First-principles data

At the HSE level, LuCuGa [P63/mmc] shows a minimum optical phonon frequency ω_min at the Γ point (imaginary modes negative) of 61.28 cm^-1.